According to r²SCAN+rVV10, the etch step I(g) → I (on its neighbour Si and a further Si), with the surface's Si-Si parted (the first reaction of I• near the Si-Si back bond of (*Si)2(*SiH)SiI) on Si(100)(2×1)-H, one H atop each dimer atom (1.18 nm² surface cell) (remark: the gas has taken charge in one state, which semilocal DFT tends to put too low; the saddle may be that of another motion) has a zero-point energy correction to the activation barrier, relative to the adsorbed state of -0.02 eV. At the r²SCAN+rVV10 level, the reaction O-GaEt(OH)* + H2O → O-Ga(OH)2* + C2H6 (co-reactant's ligand exchange; following O-H* + GaEt3 → O-GaEt2* + C2H6 and then O-GaEt2* + H2O → O-GaEt(OH)* + C2H6; the grafted Ga is bonded to one O and one OH of the surface) on α-cristobalite SiO$_2$(101) surface with 4.9 single silanol groups/nm² (1.63 nm² supercell) shows a zero-point correction to the barrier height measured from the adsorbed reactants of -0.18 eV, a ZPE contribution to the barrier height measured from the separated reactants of -0.04 eV and a ΔZPE (separated reactants → separated products) of 0.06 eV.